DFT results

Formula	Symmetry	Theory	Remark	Energy of mixing from Ga4TeSe2S and Al4TeSe2S in the Pm structure [meV/atom]
Al2Ga2TeSe2S	Pm	rev-vdW-DF2	doubtful: it includes the strain energy of another functional's geometry	-27.48